{"compound": "MoTiN₂", "space_group": "Pmm2, No. 25", "system": "-1% (100) biaxial strain", "method": "PBEsol", "unit-cell edge length a [Å]": 2.762, "b-axis lattice constant [Å]": 2.817, "c-axis length [Å]": 4.861, "ρ_calc [g cm⁻³]": 7.546, "mean NN distance [Å]": 2.121, "shortest N nearest-neighbour distance [Å]": 2.120}
{"compound": "HgPbTe₂", "space_group": "P3m1, No. 156", "method": "r2SCAN", "unit-cell edge length a [Å]": 4.624, "c-axis length [Å]": 8.908, "ρ_calc [g cm⁻³]": 6.675, "mean NN distance [Å]": 2.919}
{"compound": "CuYTe₂", "space_group": "P3m1, No. 156", "method": "PBEsol", "unit-cell edge length a [Å]": 4.293, "c-axis length [Å]": 6.780, "ρ_calc [g cm⁻³]": 6.256, "mean NN distance [Å]": 2.675, "shortest Cu nearest-neighbour distance [Å]": 2.554, "maximum first-shell bond length around copper [Å]": 2.589}
{"compound": "Bi₂Sb₄Se₂Te₇", "space_group": "C2/m, No. 12", "system": "ε_[010] = +0.8%, uniaxial", "method": "PBE+D3(BJ)", "unit-cell edge length a [Å]": 22.05, "b-axis lattice constant [Å]": 4.277, "c-axis length [Å]": 10.13, "ρ_calc [g cm⁻³]": 7.005, "mean NN distance [Å]": 3.006, "shortest Sb nearest-neighbour distance [Å]": 2.967}
{"compound": "Pb₂SSe", "space_group": "P4/mmm, No. 123", "system": "-2.4% (001) biaxial strain", "method": "PBE", "unit-cell edge length a [Å]": 4.223, "c-axis length [Å]": 6.152, "ρ_calc [g cm⁻³]": 7.953, "mean NN distance [Å]": 2.986, "shortest Pb nearest-neighbour distance [Å]": 2.986, "maximum first-shell bond length around lead [Å]": 3.076}
{"compound": "Na11Li3Mn2O9", "space_group": "P3", "method": "PBE+U", "unit-cell edge length a [Å]": 6.693, "c-axis length [Å]": 8.957}
{"compound": "RuCo5Ni", "space_group": "Cm", "system": "+1.2% uniaxial strain along [010]", "method": "PBE", "unit-cell edge length a [Å]": 8.379, "b-axis lattice constant [Å]": 2.559, "c-axis length [Å]": 7.487, "ρ_calc [g cm⁻³]": 9.439, "mean NN distance [Å]": 2.487, "shortest Ni nearest-neighbour distance [Å]": 2.479}
{"compound": "AlNiLa₂O₆", "space_group": "R3̄, No. 148", "method": "PBE", "unit-cell edge length a [Å]": 5.474, "c-axis length [Å]": 13.18, "ρ_calc [g cm⁻³]": 6.693, "mean NN distance [Å]": 2.029}